Calculated properties

1. c-indium sesquioxide, iron atom occupying an indium lattice site (Fe_In), site In (S6), q = +1, 4 unpaired electrons, free-carrier scattering off, N_def = 1×10²⁰/cm³: PBEsol (partly with r²SCAN force constants) + T-matrix and Boltzmann transport (remark: the same calculation in r2SCAN missed its lab check on dopants that give free carriers; the defect's scattering is probably a little low; leaves out scattering by the defect's spin or reorientation; the change in the bonds probably reaches beyond the atoms calculated) mean phonon-defect scattering rate τ⁻¹ at a frequency of 0.5 THz 0.046 ns⁻¹, mean phonon-defect scattering rate τ⁻¹ at a frequency of 1 THz 0.66 ns⁻¹, mean phonon-defect scattering rate τ⁻¹ at a frequency of 1.5 THz 3.1 ns⁻¹, mean phonon-defect scattering rate τ⁻¹ at a frequency of 2 THz 12 ns⁻¹, mean phonon-defect scattering rate τ⁻¹ at a frequency of 3 THz 65 ns⁻¹, mean phonon-defect scattering rate τ⁻¹ at a frequency of 4 THz 60 ns⁻¹
2. baddeleyite (zirconium oxide), strontium-niobium pair (Sr_Zr–Nb_Zr), charge -2, spin 1/2, about C1 symmetry, nucleus: Nb with 7 O at 1.94 to 2.29 Å, part of the defect and with the most spin: r²SCAN on HSE06 geometries (remark: transition-metal guests' couplings missed their lab check; much of the isotropic part may be the PAW potential's error; the PAW potential put a test molecule's isotropic part far off; the orbital term is left out, and may be large; in a test radical the isotropic part was over 25% off the all-electron value) ⁹³Nb isotropic hyperfine coupling constant -270 MHz
3. Ti(N(CH3)2)2Cl2 adsorbed on Al-terminated γ-TiAl(110) precovered with 7.3 Cl per nm², 1.37 nm² cell: rev-vdW-DF2 (remark: this method missed its lab check on clean surfaces; the surface itself rearranges; the layer rearranges into a lower form than its reference; the layer has a lower arrangement that the search missed; the search may have missed a lower arrangement of the layer; may include a further rebuilding of the surface; the layer is metastable) adsorbate binding energy (negative = attractive) -0.88 eV
4. Si0.5Ge0.5(100)(2×1) with two Cl per dimer (one on each atom), etch step (*Ge)SiCl3 + *Ge-Cl → *Ge + *Ge + SiCl4(g) (SiCl4 leaving, with a neighbour's Cl; once the site has reacted with 2 Cl2), at the Si that starts bonded to Cl at 2.07, Cl at 2.07, Cl at 2.08, Cl at 2.68 and Ge at 2.55 Å, whose 2.55 Å bond breaks, 1.22 nm² cell: HSE06-D3(BJ)//r²SCAN+rVV10 (remark: r2SCAN+rVV10 missed its lab check on desorption; includes the strain of a crowded layer; may include the relief of strain in an etched pit; one random arrangement of the alloy) energy of reaction to form the isolated products -1.29 eV, desorption energy E_des of the volatile product 0.39 eV